First-principles data

At the PBEsol level, PuZn₂ (space group Fd-3m, #227) shows a DOS within ~0.2 eV of E_F of 1.766 states/eV per atom, a spin polarisation in the vicinity of the Fermi level of 70.39 %, a G_H of 36.04 GPa, a Young's modulus (Voigt–Reuss–Hill average) of 94.00 GPa, an elastic modulus C11 of 151.4 GPa and an elastic modulus C12 of 44.21 GPa. According to WC, PtAl₃ (space group P6₃/mmc, #194) (remark: doubtful) has a DOS within ~0.2 eV of E_F of 0.464 states/eV per atom. At the HSE06 level, ordered W₀.₅Mo₀.₅Ni (space group P4/mmm, #123) shows a DOS within ~0.2 eV of E_F of 0.585 states/eV per atom. At the PBEsol level, Hf2MnCo3 (space group R-3m) (-1% biaxial strain in the (0001) plane) shows a DOS within ~0.2 eV of E_F of 1.147 states/eV per atom, a spin polarisation in the vicinity of the Fermi level of 6.54 %, a largest local magnetic moment (spin contribution) of 1.762 μB, an orbital magnetic moment of the most magnetic element of -0.001 μB, a strain energy of 2.915 meV per atom and an avg. in-plane stress (+ = tension) of -3.527 GPa. According to HSE06, NiAuCu₃In (space group P3m1, #156) has a DOS within ~0.2 eV of E_F of 0.312 states/eV per atom. At the LDA (VWN) level, Sc₅IrIn₄ (space group P4/mmm, #123) (under biaxial strain of -0.5% in the (001) plane) shows a DOS within ~0.2 eV of E_F of 0.892 states/eV per atom. According to HSE06, VCu₇ (space group Fm-3m, #225) has a DOS within ~0.2 eV of E_F of 0.324 states/eV per atom, a spin polarisation in the vicinity of the Fermi level of -8.26 %, a G_H of 44.82 GPa, a Young's modulus (Voigt–Reuss–Hill average) of 119.4 GPa, an elastic modulus C11 of 147.4 GPa and an elastic modulus C12 of 104.6 GPa. At the SOGGA level, Cr₃Sn (space group Pm-3n, #223) shows a DOS within ~0.2 eV of E_F of 0.954 states/eV per atom, a G_H of 102.5 GPa, a Young's modulus (Voigt–Reuss–Hill average) of 266.6 GPa, an elastic modulus C11 of 381.6 GPa, an elastic modulus C12 of 143.2 GPa and an elastic modulus C44 of 92.66 GPa. According to r²SCAN, GeSe (space group P63/mmc) (-2.4% biaxial strain in the (10-10) plane) has a DOS within ~0.2 eV of E_F of 0.147 states/eV per atom, a strain energy of 9.312 meV per atom, an avg. in-plane stress (+ = tension) of -2.794 GPa and a mean Fermi speed of 4.071 10⁵ m/s. According to HSE06, Mg₃Ni₂PdGa₃ (space group P-6, #174) (+2% [11-20] uniaxial strain) has a DOS within ~0.2 eV of E_F of 0.264 states/eV per atom. According to PBEsol, FePdAs (space group P4/nmm) has a DOS within ~0.2 eV of E_F of 0.937 states/eV per atom, a spin polarisation in the vicinity of the Fermi level of -79.58 % and a largest local magnetic moment (spin contribution) of 1.060 μB. At the PBEsol level, PdNiSb₄ (space group P4/mmm, #123) shows a DOS within ~0.2 eV of E_F of 0.315 states/eV per atom. At the HSE06 level, CoTi₂S₄ (space group C2/m, #12) (at a pressure of 2 GPa) shows a DOS within ~0.2 eV of E_F of 0.324 states/eV per atom. At the HSE06 level, ZrNi₂Hg₃ (space group P6/mmm, #191) shows a DOS within ~0.2 eV of E_F of 0.460 states/eV per atom. At the MS-B86bl level, Ga₅N₄Sb (space group R3m, #160) shows a DOS within ~0.2 eV of E_F of 0.133 states/eV per atom. According to vdW-DF-C09, Mg₄LaAl₃ (space group P4/mmm, #123) (same cell size and shape as Mg₄LaGa₃) has a DOS within ~0.2 eV of E_F of 0.375 states/eV per atom. According to rMS-RPBEl, HgSiSe (space group P3m1, #156) (at a pressure of 1 GPa) has a DOS within ~0.2 eV of E_F of 0.289 states/eV per atom and a mean Fermi speed of 7.553 10⁵ m/s. At the BEEF-vdW level, Hf₂Sc₄CuAu (space group Pmmm, #47) (sheared by +1.5% between the [010] and [001] axes) shows a DOS within ~0.2 eV of E_F of 1.105 states/eV per atom. At the r²SCAN level, FePSe (space group Immm, #71) (same cell size and shape as TiPSe) shows a DOS within ~0.2 eV of E_F of 0.648 states/eV per atom, a spin polarisation in the vicinity of the Fermi level of -10.91 % and a largest local magnetic moment (spin contribution) of 2.790 μB. According to r²SCAN, Ta₃W₂Mo₃ (space group Imm2, #44) has a DOS within ~0.2 eV of E_F of 0.518 states/eV per atom. At the LDA level, W₂PtAl₃ (space group R-3m, #166) shows a DOS within ~0.2 eV of E_F of 0.504 states/eV per atom. According to r2SCAN+SOC, LaNiO2 (space group P4/mmm) has a DOS within ~0.2 eV of E_F of 0.125 states/eV per atom and a maximum magnitude of the site-projected orbital moment of 0.065 μB. At the r²SCAN level, Ta₂Nb₂C₅ (space group Cm, #8) (under biaxial strain of -1.2% in the (001) plane) shows a DOS within ~0.2 eV of E_F of 0.356 states/eV per atom, a strain energy of 6.429 meV per atom and an avg. in-plane stress (+ = tension) of -7.135 GPa. At the LDA+SOC level, UCr₄C₄ (space group I4/m, #87) shows a DOS within ~0.2 eV of E_F of 1.000 states/eV per atom. According to TASK, inverse Heusler Fe₂CoGe has a DOS within ~0.2 eV of E_F of 0.649 states/eV per atom, a mean Fermi speed of 4.019 10⁵ m/s, a spin polarisation in the vicinity of the Fermi level of -49.92 % and a largest local magnetic moment (spin contribution) of 2.895 μB. At the r²SCAN level, NiIr₂Cu₃ (space group Pmmm, #47) shows a DOS within ~0.2 eV of E_F of 0.895 states/eV per atom, a G_H of 80.60 GPa, a Young's modulus (Voigt–Reuss–Hill average) of 216.4 GPa, a Poisson's ratio (Voigt–Reuss–Hill average) of 0.343, a longitudinal sound velocity v_l (polycrystalline) of 4.871 km s⁻¹ and a transverse sound velocity v_t of the polycrystalline aggregate of 2.383 km s⁻¹. At the vdW-DF-cx level, CoNi₂InSb (space group P3m1, #156) (same cell size and shape as PdNi₂InSb) shows a DOS within ~0.2 eV of E_F of 0.896 states/eV per atom. At the r2SCAN+SOC level, AgAu (space group Pmma, #51) shows a DOS within ~0.2 eV of E_F of 0.269 states/eV per atom. At the r²SCAN level, Fe₅Ir (space group Cmmm, #65) (at a pressure of 7.5 GPa) shows a DOS within ~0.2 eV of E_F of 0.473 states/eV per atom, a spin polarisation in the vicinity of the Fermi level of -26.20 % and a largest local magnetic moment (spin contribution) of 2.814 μB. According to r²SCAN, NbRh₂Cu₃Al₂ (space group P3m1, #156) has a DOS within ~0.2 eV of E_F of 0.455 states/eV per atom. According to r²SCAN, Sc2TiO (space group P63/mmc) (+1% biaxial strain in the (0001) plane) has a DOS within ~0.2 eV of E_F of 0.803 states/eV per atom, a strain energy of 2.471 meV per atom and an avg. in-plane stress (+ = tension) of 2.627 GPa. According to BLYP, Sc₄CoAg₃ (space group P4/mmm, #123) has a DOS within ~0.2 eV of E_F of 0.894 states/eV per atom, a spin polarisation in the vicinity of the Fermi level of -4.32 % and a largest local magnetic moment (spin contribution) of 0.566 μB.